Computed values

compound; case; functional; remark; result
CsCl-structured ScAl(110) dosed with 16.3 O atoms per nm² at random positions and annealed; 2 structures sampled and averaged, surface repeat unit of 128 Å²; r2SCAN; "not checked against measurements; the bare face reconstructs in this cell"; "fraction of reflected electrons that keep their in-plane wavevector 0.68; fraction of electrons reflected into another band 0.19"
bare monoclinic HfO2(001); ordered monolayer of the amine C10H6F17N (R-NH2 → RNH2*, R = 1H,1H,2H,2H-perfluorodecyl), 3.79 molecules per nm², 1 per cell; r²SCAN+rVV10 on rev-vdW-DF2 geometries; not checked against measurements; reaction energy per molecule (from the uncoated surface and the gas, negative if favourable) -2.50 eV
CH3C(CH)CH on the mixed aluminum/iridium-terminated IrAl (110) surface; -; rev-vdW-DF2; -; "shortest bond from adsorbate C to surface Ir 1.99 Å; C-H bond length within the adsorbate 1.10 Å; longest C-C bond length within the adsorbate 1.52 Å"
clean RuAl(110) surface; "C atom (in C4F3; bonded to 2 F and C) of reacted hexafluorobutadiene (split into 3 × F (on Al and Ru) and C4F3 (on Al and Ru)), θ = 1.00 nm⁻²"; RPBE ΔSCF on r²SCAN+rVV10 geometries; "not checked against measurements; other products may be lower"; core-level C 1s binding-energy shift (relative to C bonded to 2 F and C in gaseous C4F6, after adding the adsorbate-free surface's work function) -3.24 eV